DFT results

At the PBE level, a neutral Cu interstitial in ordered Sn0.2Si0.8C (No. 156) (30-atom cell) shows a max. displacement of host atoms of 0.143 angstrom.
At the optB88-vdW level, Pb2SnSeTe2 (No. 164) (remark: doubtful: it includes the strain energy of another functional's geometry) shows an enthalpy of formation of -0.45 eV per atom.
According to r²SCAN, the ScInAl2N4 (11-20) surface (No. 156) (6.6 Å film) has an electron affinity (EA) of 3.12 eV.
According to LDA+U, Sb at the Mg position in H4MgZnO4 (No. 12) (1 in 4) has a calculated widest band gap in the vicinity of the Fermi level of 1.733 eV and a calculated occupied-unoccupied gap of 0.000 eV.
According to PBE, the ordered Ga0.5Al0.5N (100) surface (No. 31) (9.5 Å film) has a calculated minimum direct band gap of 2.306 eV.
At the LDA level, a neutral vacant In site (next to 1 Ga and 3 Se) in In2Ga2S3Se (No. 156) (32-atom cell) (remark: doubtful: the moment doesn't fit the electron count, so bands are partly filled on this k-mesh) shows a total magnetization of the cell of 0.593 Bohr magnetons and a highest spin magnetic moment among all atomic sites of 0.088 Bohr magnetons.
According to revTPSS, MoVS3Te (No. 156) has a density of states N(E) averaged over approximately EF ± 0.4 eV of 0.395 states/eV per atom, an electron spin polarization in an energy window around EF of -29.79 % and a highest spin magnetic moment among all atomic sites of 0.684 Bohr magnetons.
At the PBE+D3(BJ) level, Al at the Cd position in CdTeMoO6 (No. 113) (1 in 4) shows an a-axis length of 5.232 angstrom, a cell parameter along the c axis of 8.935 angstrom, an average bond length at the dopant site (4 nearest neighbors) of 1.840 angstrom and a relative change in volume per atom of -3.983 %.